Calculated properties

Calculations on TaBi₂SbO₁₀ [P4mm, No. 99] with DFT-PBEsol yield a near-Fermi-level density of states (DOS, window half-width ≈ 0.4 eV) of 0.237 states/eV per atom.
With DFT-PBEsol, we obtain for ZrNb₅CN₅ [P3m1, No. 156] a near-Fermi-level density of states (DOS, window half-width ≈ 0.4 eV) of 0.287 states/eV per atom.
With PBE+D3(BJ), we obtain for CuO [P63/mmc] (at 1 GPa) (remark: doubtful) a near-Fermi-level density of states (DOS, window half-width ≈ 0.4 eV) of 0.941 states/eV per atom.
With PW91, we obtain for PtNi3Si4 [Pm] a near-Fermi-level density of states (DOS, window half-width ≈ 0.4 eV) of 0.272 states/eV per atom.
Calculations on La4Rh3 [I-43d] with DFT-r2SCAN yield a near-Fermi-level density of states (DOS, window half-width ≈ 0.4 eV) of 0.549 states/eV per atom.
Calculations on CoNi₃Si₈ [Cmmm, No. 65] ([001] axis strained uniaxially by -1%) with DFT-PBE yield a near-Fermi-level density of states (DOS, window half-width ≈ 0.4 eV) of 0.213 states/eV per atom, a ΔE vs. the undeformed cell of 0.755 meV per atom and a longitudinal stress in uniaxial tension (+) or compression (−) of -1.864 GPa.
Calculations on Fe₂IrPd [P4/mmm, No. 123] with DFT-r2SCAN (remark: doubtful: the average over energy may be far from the value at the Fermi level itself, and can even change the other way) yield a near-Fermi-level density of states (DOS, window half-width ≈ 0.4 eV) of 0.550 states/eV per atom.
Calculations on B₃V₃N₈ [P6̄, No. 174] with DFT-r2SCAN (remark: doubtful) yield a near-Fermi-level density of states (DOS, window half-width ≈ 0.4 eV) of 0.159 states/eV per atom.
With LDA (VWN), we obtain for thallium monotelluride (TlTe) [I4/mcm, No. 140] (remark: doubtful) a near-Fermi-level density of states (DOS, window half-width ≈ 0.4 eV) of 0.257 states/eV per atom.
With DFT-PBE, we obtain for TiIr₃O₈ [C2/m, No. 12] a near-Fermi-level density of states (DOS, window half-width ≈ 0.4 eV) of 0.425 states/eV per atom.
Calculations on ZrW₃Si₈ [Amm2, No. 38] (in the ZrTi₃Si₈ lattice) with DFT-r2SCAN yield a near-Fermi-level density of states (DOS, window half-width ≈ 0.4 eV) of 0.425 states/eV per atom.
With PBE+D3(BJ), we obtain for ordered WSe₀.₂₅Te₁.₇₅ [Pm, No. 6] (ε_biax = +4.5% in the (001) plane, all other strains zero) a near-Fermi-level density of states (DOS, window half-width ≈ 0.4 eV) of 0.347 states/eV per atom, a ΔE vs. the undeformed cell of 55.23 meV per atom and an average in-plane stress (tensile positive) of 7.332 GPa.
Calculations on Fe9PtNi2 [P4/mmm] with DFT-PBEsol yield a near-Fermi-level density of states (DOS, window half-width ≈ 0.4 eV) of 1.038 states/eV per atom, a spin polarization near the Fermi level of -44.34 % and a largest single-site spin moment (m_max) of 2.678 Bohr magnetons.
With DFT-PBE, we obtain for δ-molybdenum mononitride [P6₃mc, No. 186] (-1% (0001) biaxial strain) a near-Fermi-level density of states (DOS, window half-width ≈ 0.4 eV) of 0.416 states/eV per atom, a ΔE vs. the undeformed cell of 4.177 meV per atom and an average in-plane stress (tensile positive) of -6.229 GPa.
Calculations on Ti3Mo3Al2C4 [P3m1] (+2% biaxial strain in the (10-10) plane) with DFT-PBEsol yield a near-Fermi-level density of states (DOS, window half-width ≈ 0.4 eV) of 0.455 states/eV per atom.
With rev-vdW-DF2, we obtain for SnReS2Se2 [P3m1] a near-Fermi-level density of states (DOS, window half-width ≈ 0.4 eV) of 0.442 states/eV per atom.